Calculated properties

According to DD-r2SCAN, a complex of O-site C and Li at an interstitial site (C_O–Li_i) in β-Ga2O3 (minimum-energy configuration at every charge state) (remark: not checked against measurements) has a relaxation volume for q = -1, EF at the VBM of 14.4 Å³, a relaxation volume ΔV_rel of the -1 charge state, Fermi energy at the conduction band edge of 7.2 Å³, a change in formation energy per unit tensile biaxial strain in the (001) plane for charge state -1 with the Fermi level at the valence band maximum of -295 meV/% and a slope of defect formation energy vs. tensile strain, uniaxial stress along [100], charge -1, Fermi level at the valence band edge of -157 meV/%.

According to DD-r2SCAN, a complex of H at an interstitial site and H at an interstitial site (H_i–H_i) in AlN (minimum-energy configuration at every charge state) (remark: the pair may not be bound; not checked against measurements) has a relaxation volume for q = +2, EF at the VBM of 8.9 Å³, a relaxation volume ΔV_rel of the +2 charge state, Fermi energy at the conduction band edge of 22.9 Å³, a change in formation energy per unit tensile biaxial strain in the (001) plane for charge state +2 with the Fermi level at the valence band maximum of 21 meV/%, a dE_f/dε for uniaxial stress ∥ [100] (ε > 0 in tension, q = +2, EF = E_VBM, min. over orientations) of -11 meV/% and a max ∂E_form/∂ε for [100] uniaxial stress, tension positive, maximum taken over orientations, charge state q = +2, εF = VBM of 17 meV/%.